Computed values

According to rev-vdW-DF2, the surface reaction SiH3N(CH3)2_ads → N(CH3)2_ads + SiH3_ads over Mo(321) (remark: not checked against measurements) has a reaction energy (each species adsorbed separately) of -1.05 eV.